Computed values

amorphous multicomponent oxide with In, Ga and Zn cations in a mole ratio of 2:3:1, O atom (bonded to 2 In and 2 Zn; 3.04 Å from the defect) at an O vacancy (charge +2; the missing O was bonded to 1 In and 2 Ga; nearest metals Ga at 2.3 Å, Ga at 2.4 Å, In at 2.6 Å, Zn at 2.8 Å and Ga at 3.1 Å) by r2SCAN (remark: such values missed their lab check; a learned potential made the glass; includes a lasting rearrangement of the glass) => ¹⁷O quadrupole coupling C_Q (eQV_zz/h) 1.46 MHz, EFG tensor asymmetry 0.65
amorphous In-Ga oxide (In:Ga = 1:5), O atom (bonded to 3 Ga; 2.90 Å from the defect) at an O vacancy (charge 0; the missing O was bonded to 4 Ga; nearest metals Ga at 1.9 Å, Ga at 1.9 Å, Ga at 2.4 Å, Ga at 2.8 Å and Ga at 3.1 Å) by LAK on r2SCAN geometries (remark: such values missed their lab check; a learned potential made the glass; includes a lasting rearrangement of the glass) => ¹⁷O quadrupole coupling C_Q (eQV_zz/h) 6.34 MHz
amorphous gallium-zinc oxide (5:1 Ga:Zn), O atom (bonded to 2 Ga and 1 Zn; 3.90 Å from the defect) at interstitial H (charge -1; as a hydroxyl; nearest metals Zn at 2.5 Å, Ga at 2.5 Å, Ga at 2.5 Å, Ga at 2.6 Å and Ga at 2.8 Å) by HSE06 on r2SCAN geometries (remark: such values missed their lab check; a learned potential made the glass; metals trap two of the electrons; includes a lasting rearrangement of the glass) => ¹⁷O quadrupole coupling C_Q (eQV_zz/h) 5.50 MHz
amorphous multicomponent oxide with In, Ga and Zn cations in a mole ratio of 10:1:1, O atom (bonded to 2 In and 1 Ga; 3.47 Å from the defect) at an O vacancy holding one H (charge -1; as H on metal; the missing O was bonded to 3 In and 1 Ga; nearest metals In at 1.8 Å, Ga at 1.9 Å, In at 2.4 Å, In at 2.8 Å and In at 3.4 Å) by HSE06 on r2SCAN geometries (remark: such values missed their lab check; a learned potential made the glass; it may ionize in a larger cell; metals trap two of the electrons, and in HSE06 such forms are almost never as stable as charge +1) => ¹⁷O quadrupole coupling C_Q (eQV_zz/h) 4.17 MHz
amorphous multicomponent oxide with In, Ga and Zn cations in a mole ratio of 2:1:3, O atom (bonded to 2 In and 1 Zn at 1.97 to 2.18 Å), pristine, quenched model 5 by r2SCAN (remark: such values missed their lab check; a learned potential made the glass) => ¹⁷O quadrupole coupling C_Q (eQV_zz/h) 3.37 MHz, EFG tensor asymmetry 0.61
amorphous gallium-zinc oxide (2:1 Ga:Zn), O atom (bonded to 2 Ga and 1 Zn; 3.99 Å from the defect) at interstitial H (charge -1; as a hydroxyl; nearest metals Ga at 2.4 Å, Zn at 2.6 Å, Zn at 2.7 Å, Zn at 3.1 Å and Ga at 3.2 Å) by LAK on r2SCAN geometries (remark: such values missed their lab check; a learned potential made the glass; metals trap two of the electrons) => ¹⁷O quadrupole coupling C_Q (eQV_zz/h) 4.27 MHz
amorphous multicomponent oxide with In, Ga and Zn cations in a mole ratio of 2:1:1, O atom (bonded to 2 In and 1 Ga; to 3 In and 1 Ga without the defect; 2.50 Å from the defect) at an O vacancy holding one H (charge -1; as H on metal; the missing O was bonded to 3 In and 1 Zn; nearest metals Zn at 1.7 Å, In at 1.9 Å, In at 2.0 Å, In at 2.4 Å and Ga at 3.7 Å) by r2SCAN (remark: such values missed their lab check; a learned potential made the glass; it may ionize in a larger cell; metals trap two of the electrons, and in HSE06 such forms are almost never as stable as charge +1) => ¹⁷O quadrupole coupling C_Q (eQV_zz/h) 4.81 MHz, EFG tensor asymmetry 0.46
amorphous In-Ga oxide (In:Ga = 1:1), O atom (bonded to 1 In and 2 Ga; 3.66 Å from the defect) at an O vacancy (charge 0; the missing O was bonded to 1 In and 2 Ga; nearest metals In at 1.5 Å, Ga at 1.8 Å, Ga at 2.5 Å, Ga at 3.0 Å and Ga at 3.6 Å) by r2SCAN (remark: such values missed their lab check; a learned potential made the glass) => ¹⁷O quadrupole coupling C_Q (eQV_zz/h) 5.12 MHz, EFG tensor asymmetry 0.26
amorphous multicomponent oxide with In, Ga and Zn cations in a mole ratio of 5:1:6, O atom (bonded to 3 In at 2.01 to 2.07 Å), pristine, quenched model 5 by HSE06 on r2SCAN geometries (remark: such values missed their lab check; a learned potential made the glass) => ¹⁷O quadrupole coupling C_Q (eQV_zz/h) 5.55 MHz
amorphous multicomponent oxide with In, Ga and Zn cations in a mole ratio of 3:2:1, O atom (bonded to 2 Ga and 1 Zn; 3.84 Å from the defect) at interstitial H (charge +1; as a hydroxyl; nearest metals Ga at 2.4 Å, Zn at 2.5 Å, Ga at 2.8 Å, Zn at 2.9 Å and Ga at 3.1 Å) by HSE06 on r2SCAN geometries (remark: such values missed their lab check; a learned potential made the glass) => ¹⁷O quadrupole coupling C_Q (eQV_zz/h) 5.56 MHz
amorphous multicomponent oxide with In, Ga and Zn cations in a mole ratio of 1:2:1, O atom (neighbours Ga at 1.82 Å (which has 4 O), Ga at 1.85 Å (4 O), In at 2.30 Å (4 O); 3.62 Å from the defect) at an O vacancy (charge 0; the missing O was bonded to 1 In and 3 Ga; nearest metals Ga at 1.4 Å, In at 2.0 Å, Ga at 2.3 Å, Ga at 2.6 Å and Ga at 3.5 Å) by LAK on r2SCAN geometries (remark: such values missed their lab check; a learned potential made the glass) => ¹⁷O quadrupole coupling C_Q (eQV_zz/h) 5.44 MHz, EFG tensor asymmetry 0.70
amorphous multicomponent oxide with In, Ga and Zn cations in a mole ratio of 3:1:2, O atom (bonded to 1 In and 2 Ga; 3.45 Å from the defect) at interstitial H (charge -1; as a hydroxyl; nearest metals Ga at 2.3 Å, In at 2.6 Å, In at 2.8 Å, In at 2.8 Å and Ga at 3.0 Å) by HSE06 on r2SCAN geometries (remark: such values missed their lab check; a learned potential made the glass; it may ionize in a larger cell; metals trap two of the electrons, and in HSE06 such forms are almost never as stable as charge +1) => ¹⁷O quadrupole coupling C_Q (eQV_zz/h) 5.42 MHz